Calculated properties

## V4Ru4Rh5 (I4/m)
DFT (r2SCAN) results
absolute value of eQV_zz/h at the ruthenium nucleus: 23.0 MHz
highest nuclear quadrupole resonance frequency of ruthenium: 6.14 MHz

## Na3Co2MnO6 (C2/m)
r2SCAN+U results
energy separation to the next valence band of the same spin: 1.09 eV

## Ba₄Mg₃Zn (Pmm2)
DFT (r2SCAN) results
ρλ product along the least favorable axis: 114 ×10⁻¹⁶ Ω m²
current spin polarization: -4 %

## Sc₃AsS₂ (Immm)
DFT (r2SCAN) results
remark: metallic, and in good metals electrons carry most of the heat
Wiedemann–Franz electronic thermal conductivity at room temperature: 33 W/(m K)
ratio of bulk modulus to shear modulus: 1.60
longitudinal sound velocity vL: 6.70 km/s
transverse speed of sound: 3.91 km/s
average speed of sound: 4.34 km/s
Debye temperature: 487 K
glass limit of κ_lat: 1.1 W/(m K)

## Ba₄PCl₅ (Immm)
r2SCAN+rVV10 results
principal component of the electric field gradient at the phosphorus site: 1.82 ×10²¹ V/m²
P-site field-gradient asymmetry parameter: 0.64

## C₁₅H₁₉NO₄ (P1̄)
r2SCAN + SOC results
hole-band spin splitting: 0.00 meV
valence-band spin-splitting strength αv: 0.00 eV Å
conduction band spin-splitting energy: 0.00 meV
conduction-band spin-splitting constant α: 0.00 eV Å

## NbFeIrPt (I-4m2)
DFT (r2SCAN) results
ρλ product along the least favorable axis: 10.7 ×10⁻¹⁶ Ω m²
current spin polarization: 3 %

## C₈H₆Br₄ (P2₁/c)
r2SCAN+rVV10 results
me*[010]: 1.6 m₀
conduction-band effective mass at 8° from [101̄]: 19 m₀
conduction-band effective mass at 10° from [101]: 28 m₀

## CdSc2Se4 (Fd-3m)
hybrid DFT (HSE06) results
calculated band gap: 1.35 eV

## Ca₅CuAg₄ (P4/mmm)
DFT (r2SCAN) results
Drude plasma energy ħΩ_p: 6.05 eV
√⟨v_F²⟩: 6.65 ×10⁵ m/s
ρ0λ product: 10.2 ×10⁻¹⁶ Ω m²
min. plasma freq.: 6.00 eV
highest plasma frequency ωp in any direction: 6.15 eV
ρλ product along the best axis: 10.1 ×10⁻¹⁶ Ω m²

## NiPtO₄ (Cmmm)
r2SCAN+U results
elastic stiffness constant C11: 445 GPa
elastic stiffness constant C12: 46.8 GPa
elastic stiffness constant C13: 103 GPa
elastic stiffness constant C22: 248 GPa
elastic stiffness constant C23: 138 GPa
elastic stiffness constant C33: 446 GPa

## K₂Ac₂Hf₃O₁₀ (I4/mmm)
r2SCAN shifted to the HSE06 gap results
lowest photon energy with direct absorption coefficient α_dir ≥ 1 μm⁻¹: 5.95 eV
calculated absorption edge offset above Eg: 0.64 eV
lowest photon energy with direct absorption coefficient α_dir ≥ 10 μm⁻¹: 6.70 eV
direct contribution to the absorption coefficient at 589 nm: 0.00 per μm
ideal PCE at 0.5 μm absorber thickness (direct transitions only): 0.0 %

## KNaSn₂F₆ (R3)
r2SCAN + SOC results
hole-band spin splitting: 1 meV
conduction band spin-splitting energy: 0.00 meV
conduction-band spin-splitting constant α: 0.14 eV Å

## Sr3P3O10Cl (Pnma)
DFT (r2SCAN) results
n(P 3p) per atom summed over filled states: 1.1
occupied P 3p band centre relative to the VBM: -5.29 eV
n(O 2p) per atom summed over filled states: 5.1
occupied O 2p band centre relative to the VBM: -2.76 eV
n(Cl 3p) per atom summed over filled states: 5.8
occupied Cl 3p band centre relative to the VBM: -0.65 eV

## Ba₂In₁₇ (R3̄m)
DFT (r2SCAN) results
reflectivity at 450 nm: 83 %
reflectivity at 550 nm: 81 %
reflectivity at 633 nm: 81 %
reflectivity at 650 nm: 81 %

## HfTi₃In₃ (P6₃/m)
DFT (r2SCAN) results
electronic density of states at the Fermi level N(EF): 0.40 per eV per atom

## YCoSb2 (P4/nmm)
DFT (r2SCAN) results
bulk elastic modulus: 78 GPa

## C₅H₄BrClCuN (P2₁/c)
r2SCAN+rVV10 results
hole effective mass along the b axis: 1.7 m₀
hole effective mass mh* at 24° to the [101̄] axis: 46 m₀

## Sr₂YPdO₆ (Fm3̄m)
DFT (r2SCAN) results
net magnetization: 0.10 μB/atom

## Ca₄SeS₃ (P4/mmm)
DFT (r2SCAN) results
ratio of bulk modulus to shear modulus: 1.42
longitudinal sound velocity vL: 6.24 km/s
transverse speed of sound: 3.76 km/s
average speed of sound: 4.15 km/s
Debye temperature: 430 K
glass limit of κ_lat: 0.92 W/(m K)

## Sm₂SeCl₄ (C2/c)
r2SCAN+rVV10 results
shortest Sm–Cl distance: 2.75 angstrom
shortest Sm–Se distance: 2.88 angstrom

## Zr₃Zn₂Al₃ (Cmcm)
DFT (r2SCAN) results
Drude plasma energy ħΩ_p: 2.67 eV
√⟨v_F²⟩: 3.66 ×10⁵ m/s
ρ0λ product: 26.6 ×10⁻¹⁶ Ω m²
min. plasma freq.: 2.48 eV
highest plasma frequency ωp in any direction: 2.99 eV
ρλ product along the best axis: 23.0 ×10⁻¹⁶ Ω m²

## CoCu (P3̄m1)
DFT (r2SCAN) results
Drude plasma energy ħΩ_p: 5.37 eV
√⟨v_F²⟩: 4.47 ×10⁵ m/s
ρ0λ product: 8.83 ×10⁻¹⁶ Ω m²
min. plasma freq.: 3.24 eV
highest plasma frequency ωp in any direction: 6.16 eV
ρλ product along the best axis: 6.82 ×10⁻¹⁶ Ω m²

## La₂ZrNi₉ (R3̄m)
DFT (r2SCAN) results
average QTAIM charge of La: 1.12 e
average QTAIM charge of Zr: 1.69 e
average QTAIM charge of Ni: -0.44 e

## CsAg₃HfS₄ (P4̄3m)
DFT (r2SCAN) results
r²SCAN energy gap without spin-orbit interaction: 1.66 eV

## KGdGe₂O₆ (C2/c), 155Gd Mössbauer spectroscopy
DFT (r2SCAN) results
Gd Mössbauer isomer shift with respect to a source in SmPd₃: 0.50 mm/s
electric quadrupole interaction parameter eQV_zz for gadolinium: 6.43 mm/s
principal component of the electric field gradient at the gadolinium site: 14.6 ×10²¹ V/m²
Gd-site field-gradient asymmetry parameter: 0.15

## CdNiSnO₄ (Imma)
r2SCAN+U results
energy separation to the next valence band of the same spin: 0.25 eV

## ZrTi₂Mn (Immm)
DFT (r2SCAN) results
ΔHf: -0.01 eV/atom

## Mg₂Pd₉Ag (P4/mmm)
DFT (r2SCAN) results
ρλ product along the least favorable axis: 10.7 ×10⁻¹⁶ Ω m²

## Ca₃Bi₂Te₆ (R3̄m)
r2SCAN+rVV10 results
bulk modulus under hydrostatic loading: 32.9 GPa

## NaMnO₄ (P2₁/c)
DFT (r2SCAN) results
average QTAIM charge of Na: 0.91 e
average QTAIM charge of Mn: 2.10 e
average QTAIM charge of O: -0.75 e

## SrCa₂Ag₃ (P4/mmm)
DFT (r2SCAN) results
average QTAIM charge of Sr: 1.27 e
average QTAIM charge of Ca: 1.34 e
average QTAIM charge of Ag: -1.32 e